Calculated properties

Compound; Symmetry; Theory; Heat of formation [eV/atom]; lab value
CsV₂O₅; P2₁/c; r2SCAN+U; -2.47; -
YPdPt₂; P4/mmm; r2SCAN meta-GGA; -1.01; -
V8Ga2Al; C2/m; r2SCAN meta-GGA; -0.22; -
Sr3Au9Ge2; Pnnm; r2SCAN meta-GGA; -0.57; -
RhCu₄Zn; C2/m; r2SCAN meta-GGA; -0.09; -
C₁₉H₁₆O; Cc; r2SCAN+rVV10; -0.04; -
Cs₂EuBr₂Cl₂; I4/mmm; r2SCAN+rVV10; -2.37; -
TiPtAuAl; F4̄3m; r2SCAN meta-GGA; -0.73; -
MnCr₂WO₈; Cmmm; r2SCAN+U; -2.15; -
Ca₃FeN₃; Cmcm; r2SCAN meta-GGA; -0.93; -
Ca₂MgNi₃Ge₄; P4̄m2; r2SCAN meta-GGA; -0.48; -
Gd2Au; Pnma; r2SCAN meta-GGA; -0.62; -
Ta₂Al; I4₁/amd; r2SCAN meta-GGA; -0.22; Ta2Al (P42/mnm): formation enthalpy = -34.2 kJ/mol (298 K, Knudsen effusion mass spectrometry)
Hf₆TaIn₅; Cmmm; r2SCAN meta-GGA; -0.20; -
RaThBi₂; R3̄m; r2SCAN+rVV10; -0.97; -
Ba₂Au₆AlSi; Immm; r2SCAN meta-GGA; -0.59; -